We ran DFT (LDA) on the (100) surface plane of LaOSn in #129 (thickness t = 10.1 Å) and found that its WF is 3.01 eV.
We ran MS1 on Bi5Fe2O12 in #2 (remark: not the ground state) and found that its near-Fermi-level density of states (DOS, window half-width ≈ 0.4 eV) is 0.333 states/eV per atom, its degree of spin polarisation around EF is -0.79 % and its highest spin magnetic moment among all atomic sites is 1.701 μ_B.
We ran DFT-r2SCAN on Mg2S2SeZn in #36 and found that its hole effective mass (harmonic mean over directions) is 0.664 m_0.
When the (001) surface plane of GaGe2Pd8 in #71 (thickness t = 11.6 Å) is calculated with DFT-HSE06, the calculated E_gap is 0.00 eV.
We ran DFT-r2SCAN on the (010) surface of In2Ga2As3Sb in Cm (6.3 Å film) and found that its ⟨dNN⟩ is 2.534 Å, its height difference between the highest and lowest nuclei in the film is 5.188 Å and its smallest interatomic separation is 2.444 Å.
When a P dopant on a S site (P_S) (next to 3 Ba and 3 Pb) in BaPb2S3 in #164 (doped with 8.33% phosphorus) is calculated with r²SCANh (remark: doubtful), the net spin magnetization integrated over the cell is 0.000 μ_B and the highest spin magnetic moment among all atomic sites is 0.000 μ_B.
We ran DFT-r2SCAN on AlGa2Mg3 in #72 and found that its cell volume per atom is 19.6 A^3/atom.
We ran DFT-PBEsol on CoRhSi2Sr2 in #115 and found that its near-Fermi-level density of states (DOS, window half-width ≈ 0.4 eV) is 0.544 states/eV per atom, its Voigt–Reuss–Hill shear modulus is 30.41 GPa, its E_Hill is 72.30 GPa, its stiffness matrix element C11 is 124.0 GPa, its stiffness matrix element C12 is 38.34 GPa and its stiffness matrix element C13 is 20.48 GPa.
We ran DFT-r2SCAN on a neutral S monovacancy (V_S) (4-fold site) in Bi5S8 in #216 (Bi-rich case, periodic cell with 26 atoms) and found that its defect formation enthalpy ΔHf is -1.06 eV.
We ran DFT-PBEsol on Ag3MnSe4 in #121 and found that its bulk modulus B0 is 61 GPa.
When the (101) surface plane of AgLa2Ni2 in #127 (thickness t = 8.5 Å) is calculated with DFT-PBEsol (remark: doubtful), the near-Fermi-level density of states (DOS, window half-width ≈ 0.2 eV) is 0.871 states/eV per atom.
When a Cd dopant on a Mg site (Cd_Mg) in LaMgSn2 in #121 (site fraction 1/8) is calculated with DFT-r2SCAN, the length of lattice vector a is 8.367 Å, the cell length c is 12.55 Å, the mean distance between the dopant and its 5 nearest neighbours is 3.138 Å and the lattice volume change on a per-atom basis is 0.004 %.
We ran BEEF-vdW on the (101) surface plane of O4SiZn2 in #121 (thickness t = 8.1 Å) and found that its ionisation energy is 7.29 eV.
When the (010) surface plane of Au2GaSn2 in #36 (thickness t = 6.5 Å) is calculated with DFT-PBEsol, the specific surface energy is 0.59 J/m^2.
We ran PBEsol+SOC on a neutral Sc monovacancy (V_Sc) in CaN4Sc2Si in #63 (48 atoms/cell) (remark: doubtful: the moment doesn't fit the electron count, so bands are partly filled on this k-mesh) and found that its net spin magnetization integrated over the cell is 2.348 μ_B, its highest spin magnetic moment among all atomic sites is 0.370 μ_B and its largest orbital moment magnitude on any atom is 0.001 μ_B.
We ran r²SCAN+SOC on Al substituting for In in Ca2Au3InGa4 in P-4m2 (1 in 4) (remark: doubtful) and found that its near-Fermi-level density of states (DOS, window half-width ≈ 0.4 eV) is 0.363 states/eV per atom.